At the LAK on r2SCAN geometries level, an O atom (bonded to 2 In and 2 Zn at 1.94 to 2.25 Å) in a-In–Ga–Zn–O with cation ratio In:Ga:Zn = 2:1:2 (undefected host, quenched structure no. 2) (remark: such values missed their lab check; a learned potential made the glass) shows a quadrupole coupling C_Q of ¹⁷O of 1.85 MHz.
At the PBE0-D3(BJ)//ωB97X-D3(BJ) level, Fe(CO)$_{4}$⁺ formation from gas-phase FeF(CO)$_{4}$ (e⁻ + FeF(CO)$_{4}$ → Fe(CO)$_{4}$⁺ + F + 2e⁻) (remark: not checked against measurements; a ground state's spin is unsure) shows a thermochemical threshold energy at 0 K of 10.94 eV.
According to r2SCAN+rVV10 on r2SCAN geometries, one impact of a neutral 25 eV Ar atom on Si$_{0.5}$Ge$_{0.5}$(100)-2×1 passivated with one chlorine atom per dimer atom (incident along the normal, on a line that passes 0.53 Å from Cl 2.0 Å above the top and 1.22 Å from Ge at the top, slab at 0 K, at the moment of the greatest force on the projectile) (remark: not checked against measurements; one trajectory, not a mean) has a potential energy (relative to the slab at rest and the projectile far away) of 12.51 eV.
According to ωB97M(2)//PBE0-D3(BJ), the gas-phase reaction Ti(NMe2)3(OH) → Ti(NMe2)3 + OH (remark: not checked against measurements) has a bond dissociation enthalpy at 298 K of 492.6 kJ/mol.
At the r2SCAN with spin–orbit coupling + Boltzmann transport with a constant mean free path level, Ir$_{3}$Si (I4/mcm, No. 140) (r2SCAN-relaxed structure) (remark: not checked against measurements) shows a transverse orbital magnetoresistance Δρ/ρ (averaged over three axes, with field times mean free path at 100 T nm) of 1.8 %, a transverse orbital magnetoresistance Δρ/ρ (averaged over three axes, with field times mean free path at 1000 T nm) of 44 %, a longitudinal orbital magnetoresistance Δρ/ρ (averaged over three axes, with field times mean free path at 100 T nm) of 0.66 % and a longitudinal orbital magnetoresistance Δρ/ρ (averaged over three axes, with field times mean free path at 1000 T nm) of 16 %.
According to rev-vdW-DF2, the reaction Ir(acac)* → Ir(CH3C(O)CC(CH3)O)* + H* on Ir(211) (acac: acetylacetonate) (remark: this method missed its lab check) has an activation barrier from the adsorbed reactant of 0.76 eV.
At the collision-limit rate theory on ωB97M-V//ωB97X-D3(BJ) level, the vapor-phase conversion of ScCl$_{3}$ and Si$_{2}$H$_{6}$ into ScHCl$_{2}$ and SiH$_{3}$SiH$_{2}$Cl by exchange of ligands (remark: not checked against measurements; no saddle was found, and the real rate may be far lower) shows a log10 of an upper bound on the rate constant in cm³ molecule⁻¹ s⁻¹ (100 °C, high-pressure limit) of -26.1, a log10 of an upper bound on the rate constant in cm³ molecule⁻¹ s⁻¹ (200 °C, high-pressure limit) of -22.2, a log10 of an upper bound on the rate constant in cm³ molecule⁻¹ s⁻¹ (300 °C, high-pressure limit) of -19.6 and a log10 of an upper bound on the rate constant in cm³ molecule⁻¹ s⁻¹ (400 °C, high-pressure limit) of -17.8.
According to HSE06 on r2SCAN geometries, substitutional C on the Ge site at the 90° Shockley partial dislocation in germanium (Fd-3m, No. 227) (Burgers vector 1/6⟨112⟩, line along ⟨110⟩, glide plane (111), core structure: glide set, with the double-period reconstruction, one defect per 16.1 Å of line) (remark: the same calculation in r2SCAN missed its lab check in Si; an electronic state is unsure) has a binding energy to the dislocation (positive if they attract, Fermi level 0.04 eV above the valence band) of 0.83 eV and a binding energy to the dislocation (positive if they attract, Fermi level 0.61 eV above the valence band) of 0.83 eV.
According to r2SCAN+rVV10, TiCl$_{4}$ at bare θ-TaN(0001) with Ta termination (intact molecule, surface coverage 1.12 nm^-2) (remark: this method missed its lab check; partly dissociated, with a bond stretched by over 18%; the surface is metastable, as it has a lower form; at best metastable, as a reacted form is lower in r2SCAN+rVV10) has an adsorption energy (negative if bound) of -4.50 eV.
According to r2SCAN + harmonic transition-state theory, near-interfacial V_O in an amorphous SiO$_{2}$/InGaZnO$_{4}$ bilayer, both layers amorphous (5.9 Å into the amorphous SiO2 from interface 2, total charge +1, reaction: Si-H-Si → Si-Si + H on a nearby anion) (remark: one path at one site in one model; only H's modes are counted; no tunnelling; not checked against measurements) has a kinetic isotope effect on the forward rate, hydrogen over deuterium (at 125 °C) of 2.3, a kinetic isotope effect on the forward rate, hydrogen over deuterium (at 400 °C) of 1.8, a kinetic isotope effect on the reverse rate, hydrogen over deuterium (at 125 °C) of 4.3 and a kinetic isotope effect on the reverse rate, hydrogen over deuterium (at 400 °C) of 2.5.
According to scalar-relativistic PBE0, a pair of neutral Pd and Xe atoms in vacuum (different orbitals for different spins, lowest state found) (remark: unlike r2SCAN's) has a net number of unpaired spins (0.7 Å apart) of 2.
According to HSE06 (relaxed in HSE06), a-In-Ga-Zn-O (In:Ga:Zn = 3:1:2) containing an H_i defect (remark: a learned potential made the glass; not checked against measurements; leaves out levels buried in the valence band; some of its traps are shallow in r2SCAN, and may ionise in a larger cell) has a standard deviation over sites of the filled Kohn-Sham defect level (charge -1, as a hydroxyl beside two trapped electrons) of 0.29 eV.
At the DD-r2SCAN level, the point defect $\mathrm{F_{i}}$ in wurtzite gallium nitride (P6$_{3}$mc, No. 186) (μ$_{tot}$(q = +1) = 0 μB, μ$_{tot}$(q = 0) = 1 μB) (remark: one charge is never the lowest (negative U); one vibration describes it poorly; such values missed their lab check) shows an effective phonon energy (charge +1, along the +1/0 configuration coordinate) of 34 meV and an effective phonon energy (charge 0, along the +1/0 configuration coordinate) of 33 meV.
At the r2SCAN+rVV10 level, Ir_5 cluster on the clean TiC(100) surface (energetically best arrangement flat on the substrate) shows a shortest Ir-Ir distance within the cluster of 2.44 Å, a shortest distance to a surface C atom of 1.92 Å, a net Bader charge on the cluster of -1.00 e, a net Hirshfeld spin moment on the cluster of 1.0 μB and an adhesion energy against the free cluster frozen in this shape (positive if bound) of 14.57 eV.
According to r2SCAN+rVV10, a slab model of the orthorhombic Pca21 HfO$_{2}$ (001) surface (free-standing, 5 cation layers) (bulk P ∥ c, clean slab, +/− faces set by P as cut) (remark: not checked against measurements; the film left that phase as it relaxed, and what it became depends on the search) has a mean cation Bader charge in cation layer 1 (counted from the polarization's positive face) of 2.59 e, a mean cation Bader charge in cation layer 2 (counted from the polarization's positive face) of 2.65 e, a mean cation Bader charge in cation layer 3 (counted from the polarization's positive face) of 2.65 e, a mean cation Bader charge in cation layer 4 (counted from the polarization's positive face) of 2.63 e and a mean cation Bader charge in cation layer 5 (counted from the polarization's positive face) of 2.58 e.
At the RPBE level, C solute atom in the [001]-tilt Σ5 (310) symmetric grain boundary of bcc Mo (solute coverage of one atom per 0.78 nm²) (remark: the same calculation in r2SCAN missed its lab check) shows a segregation energy from an interstitial site in bulk Mo (negative if bound) (most stable site) of -2.08 eV.
According to scalar-relativistic Hartree-Fock, a pair of neutral Mg and P atoms in vacuum (lowest state identified, atoms colliding head-on, vs. initial relative kinetic energy) (remark: not checked against measurements) has a distance of closest approach (at 1 eV) of 2.035 Å, a distance of closest approach (at 3 eV) of 1.830 Å, a distance of closest approach (at 10 eV) of 1.516 Å, a distance of closest approach (at 30 eV) of 1.154 Å, a distance of closest approach (at 100 eV) of 0.821 Å and a distance of closest approach (at 300 eV) of 0.599 Å.
At the r2SCAN-D4//ωB97X-D3(BJ) level, gaseous W(CO)4(N2) (name: tetracarbonyl(dinitrogen)tungsten) (remark: not checked against measurements) shows a vertical ionization energy of 8.37 eV, an adiabatic ionization energy of 8.35 eV, a vertical electron affinity of 1.96 eV, an adiabatic electron affinity of 2.27 eV and an anion vertical detachment energy of 2.28 eV.
At the r2SCAN with HSE06 band edges + a hydrogenic model with r2SCAN's band mass level, the point defect $\mathrm{Li_{i}}$ in sapphire (aluminum oxide) (best-case growth conditions for incorporation, μ_Li = -1.19 eV with the elemental standard state as zero) (remark: a lower state may be missing; not checked against measurements) shows a formation energy with Fermi level at valence band top (charge 0) of 5.24 eV.
According to RPBE//r2SCAN+rVV10, the reaction GaCl(g) → GaCl* (adsorption of a growth species) on clean AlN(0001)-2×2 with Al adatoms (1.00 nm² cell) (remark: not checked against measurements; includes a rearrangement of the surface) has an adsorption energy (negative if bound) of -1.64 eV.
At the r2SCAN+rVV10 level, Ba-doped rutile TiO$_{2}$ with 1 Ba replacing Ti and 2 interstitial H per 8 formula units (space group Cm, lowest-energy configuration sampled, fully relaxed at zero pressure) (remark: not checked against measurements; the rutile cell is partly reconstructed) shows a share of O in the valence band edge of 0.97, a share of Ti in the conduction band edge of 0.94 and a share of O in the conduction band edge of 0.06.
According to r²SCAN, the Mo/TiN/Mo sandwich with bcc (110) metal and a 11-plane, N-terminated B1 TiN(111) interlayer (bottom-up, matched 10:9:10 in-plane cells, ≤ 0.9% lattice strain, aligned close-packed directions) (remark: an idealized interface) has an interlayer spacing (between the TiN and the upper Mo) of 1.24 Å, a shortest N-Mo distance (between the TiN and the upper Mo) of 2.07 Å and a shortest Ti-Mo distance (between the TiN and the upper Mo) of 2.91 Å.
At the B2GP-PLYP-D3(BJ)//ωB97X-D3(BJ) level, the gas-phase dissociative electron attachment e⁻ + CoCl2(SMe2) → CoCl(SMe2)⁻ (as loosely held pieces) + Cl (remark: not checked against measurements; a ground state's spin is unsure) shows a thermochemical threshold energy at 0 K of 2.60 eV.
At the PBE0-D3(BJ)/SMD//B3LYP-D4 level, SiCl$_{3}$-Cl + H$_{3}$O⁺(aq) (acid hydrolysis, Si–Cl cleavage) (1 M etchant, 3 more waters treated explicitly, associative channel) (remark: this method missed its lab check; the change with temperature is unreliable; probably too high, as the hydronium must stay beside the bond) shows a log10 of the Eyring rate per bond in s⁻¹ (80 °C, 1 mol/L of etchant) of -1.1 and a log10 of the Eyring rate per bond in s⁻¹ (160 °C, 1 mol/L of etchant) of -0.4.
At the LAK ΔSCF on r2SCAN geometries level, a Zn atom (neighbours O at 1.89, 1.93, 1.94 and 2.19 Å; nearest metal Ga at 2.77 Å; 2.83 Å from the defect) at an O vacancy (charge +2; the missing O was bonded to 1 In, 2 Ga and 1 Zn; nearest metals Ga at 2.1 Å, Ga at 2.2 Å, In at 2.5 Å, Zn at 2.8 Å and Ga at 3.7 Å) in low-density a-InGaZnO$_{4}$ (ρ = 5.53 g/cm³) (remark: not checked against measurements; a learned potential made the glass; without the cell's charged background, about 0.2 eV higher per unit of positive charge) shows a core-level Zn 2p binding-energy shift (relative to its element's mean in the defect-free film) of 0.59 eV.
According to r2SCAN+rVV10, a slab model of the orthorhombic Pca21 Hf$_{0.5}$Zr$_{0.5}$O$_{2}$ (100) surface (free-standing, 6 cation layers) (P$_{s}$ along c, interleaved Hf and Zr atomic layers, double-sided H$_{2}$O adsorption, 1 per side per 26 Å² cell) (remark: not checked against measurements) has a mean bond length of O bound to 2 cations (at the polarization's negative face) of 2.00 Å, a mean Bader charge of O bound to 2 cations (at the polarization's negative face) of -1.24 e, a mean bond length of O bound to 3 cations (at the polarization's negative face) of 2.14 Å, a mean Bader charge of O bound to 3 cations (at the polarization's negative face) of -1.35 e, a mean bond length of OH bound to 2 cations (at the polarization's negative face) of 2.16 Å and a mean Bader charge of OH bound to 2 cations (at the polarization's negative face) of -0.68 e.
According to GGA-PBEsol, the polar Pca2₁ phase of ZrO$_{2}$ with 6.25 cat.% Lu and 6.25 cat.% Nb (cell and ions relaxed to zero stress, single Zr$_{28}$Lu$_{2}$Nb$_{2}$O$_{64}$ SQS cell) (remark: not checked against measurements) has a Hill bulk modulus of 202 GPa and a Hill shear modulus of 101 GPa.
According to optB88-vdW//r2SCAN+rVV10, the reaction Ru(PhEt)(Et-chd) → Ru(PhEt)* + Et-chd* (Ru(PhEt)(Et-chd) = (1-ethyl-1,4-cyclohexadiene)(ethylbenzene)ruthenium) at a full inhibitor layer of trimethoxy(propyl)silane (bound by Si(nPr)(OMe)3 → SiC5H13O2* + CH3O*; 1.7 per nm²) on bare TiN(100) (1.78 nm² cell) (remark: not checked against measurements; from a constrained structure, not a true saddle; its electronic state is in doubt) has a transition-state energy (relative to the separated reactants) of 3.44 eV, an activation barrier (from the adsorbed state) of 4.32 eV and a shift of the transition-state energy by the inhibitor (inhibited less uninhibited surface, each at its best site) of 3.46 eV.
At the HSE level, the point defect $\mathrm{Na_{In}}$ in bixbyite indium(III) oxide (Ia-3, No. 206) (substitutional on Wyckoff letter d (multiplicity 24), surrounded by 6 oxygen atoms averaging 2.19 Å away) shows a distance from the Na atom to its nearest neighbour, O (charge -2) of 2.25 Å and a displacement of the Na atom from the lattice site (charge -2) of 0.00 Å.
According to r2SCAN + Boltzmann transport with a constant relaxation time, yttrium hexaboride (Pm-3m, No. 221) (r2SCAN-relaxed structure) (remark: this method missed its lab check on Hall coefficients for a constant mean free path) has an ordinary weak-field Hall coefficient at 295 K (negative if electron-like) of -3.80 ×10⁻¹⁰ m³/C.
At the transition-state theory on RPBE//r2SCAN+rVV10 level, the ligand transfer F* + AlCl(CH3)2 → Cl* + AlF(CH3)2, which hands Cl to a top Al atom (originally bonded to 4 F and 2 O) on AlOF (amorphous) (A = 1.39 nm² per surface cell) (remark: r2SCAN+rVV10 missed its lab check on barriers; a higher saddle may lie on the way; a lower path may exist; one site of one small amorphous model; the barrier may be largely the molecule's release from another site; the products lie above the transition state; the starting site has a lower form) shows a log10 of the rate of crossing the barrier in s⁻¹ (from the gas at 1 Torr, per free site, 250 °C) of -16.8, a log10 of the rate of crossing the barrier in s⁻¹ (from the gas at 1 Torr, per free site, 350 °C) of -14.3, a log10 of the rate constant of crossing the barrier in s⁻¹ (from the adsorbed state, 150 °C) of -11.5, a log10 of the rate constant of crossing the barrier in s⁻¹ (from the adsorbed state, 250 °C) of -6.9 and a log10 of the rate constant of crossing the barrier in s⁻¹ (from the adsorbed state, 350 °C) of -3.9.
At the rev-vdW-DF2 level, the BN monolayer supported on a polar α-In$_{2}$Se$_{3}$-like In$_{2}$Te$_{3}$ monolayer (√3×√3 on 1×1 cells, rotated by 30°, the polar layer strained to fit, the polar layer's dipole away from BN, which lies on its sixfold side) (remark: not checked against measurements) shows an interlayer binding energy of 14.18 meV/Å², an interlayer spacing between the facing atomic planes of 3.560 Å and an electrostatic potential step (vacuum above minus below) of -0.612 V.